SrCaRhH$_{5}$ (Imm2, orthorhombic) by HSE06 => calculated E$_{gap}$ 1.27 eV